When YRh2Ga2C in Fmmm is calculated with PET-MAD-S 1.6 (machine-learned potential), the largest normal-mode wavenumber at the simulation cell's Brillouin-zone center is 824.1 cm⁻¹.
When monoclinic Ac1 Na2 Te4 Y1 in P2/m, monoclinic is calculated with r2SCAN, the static dielectric constant κ is 14.6.
When monoclinic Lu1 Nb1 O4 in C2/c, monoclinic (in the unit cell of BiNbO4) is calculated with RS-DDH, the calculated direct gap E_g,dir is 5.713 eV.
When Mg4SSe2Te in P-4m2 (-1.6% uniaxial strain along [110]) is calculated with PET-OMat-S (machine-learned potential), the volume is 27.6 Å³/atom.
When rhombohedral N4 Sn3 in R-3m, rhombohedral is calculated with PBEsol, the lowest optical phonon frequency at Γ (imaginary shown as negative) is -79.54 cm⁻¹.
We ran PBEsol+DMFT on orthorhombic Bi1 Cu1 S4 Ti1 in Imma, orthorhombic and found that its largest lasting magnetic moment of any d shell in the paramagnetic regime is 0.045 μ_B, its largest equal-time local magnetic moment of any d shell is 1.478 μ_B and its ratio of the quasiparticle effective mass to the band mass is 1.084.
We ran MACE-MPA-0 (machine-learned potential) on orthorhombic Au6 Ga3 Nb1 Ta2 in Cmmm, orthorhombic and found that its largest normal-mode wavenumber at the simulation cell's Brillouin-zone center is 162.4 cm⁻¹.
We ran PBEsol on tetragonal Mo1 Nb1 Pd1 in P4/nmm, tetragonal ((001) biaxial strain, ε_∥ = +2%, ε_⊥ = 0) and found that its lowest optical phonon frequency at Γ (imaginary shown as negative) is 96.28 cm⁻¹.
We ran PET-OMAD-S (machine-learned potential) on NbMo3 in P4/mmm and found that its elastic stiffness coefficient c44 is 63.93 GPa, its Hill-averaged Poisson ratio is 0.342, its longitudinal wave velocity of the polycrystalline aggregate is 5.822 km/s, its transverse elastic wave velocity in the polycrystal is 2.852 km/s and its elastic-constant Debye temperature T_D is 379.9 K.
We ran revM06 on cubic H1 O4 Rb3 Se1 in P-43m, cubic (in the unit cell of Cs3SeO4H) and found that its calculated direct gap E_g,dir is 6.036 eV.
We ran r2SCAN on hexagonal Pd2 Te1 in P63/mmc, hexagonal and found that its ρλ along the c-axis is 8.201 10⁻¹⁶ Ω m².
We ran HSE06 on CaInCl3 in Cmcm (on the lattice of CaInBr3) and found that its calculated direct gap E_g,dir is 4.244 eV.